Compound; System; Theory; Remark; Result
an O dangling bond (backed by three Hf) near the interface of amorphous HfO2 on monolayer WS2; 1.4 Å into the amorphous HfO2 from interface 2, total charge 0, reaction: O-H + H′2 → O-H′ + HH′; r²SCAN+rVV10; "one path at one site in one model; not checked against measurements"; "initial-state energy EIS referenced to the isolated neutral passivated dangling bond and H2(g) 0.33 eV; final-state energy relative to the isolated neutral passivated site and gas-phase H2 0.33 eV"
In-Ga-Zn oxide (amorphous, 1:3:6 metal atomic ratio); "In atom (bonded to 5 O; 3.77 Å from the defect) at interstitial H (charge -1; as H on metal; nearest metals Zn at 1.7 Å, Zn at 1.7 Å, Ga at 2.6 Å, Zn at 2.7 Å and Ga at 3.0 Å)"; LAK on r²SCAN geometries; "such values missed their lab check, which had only other elements; a learned potential made the glass; usually not the lowest form at this charge"; C_Q(¹¹⁵In) 261 MHz
extra gallium atom in organosilicate glass (SiCOH) with one methyl group per three Si; mean over cells' lowest sites; HSE06 on r²SCAN geometries; "not checked against measurements; the glass is a bond-switching model"; "charge-state transition level (+2/+1) referenced to the VBM 0.47 eV; charge-state transition level (+1/0) referenced to the VBM 5.10 eV"
polar orthorhombic (Pca21) ZrO2 with La on 6.25% of the cation sites and compensating vacancies on 1.56% of the O sites; (001) film at 0% biaxial strain, one quasi-random Zr30La2O63 cell; r²SCAN+rVV10; -; "mean Bader charge on La atoms 2.14 e; mean Bader charge on Zr atoms 2.68 e; mean Bader charge on O atoms -1.35 e"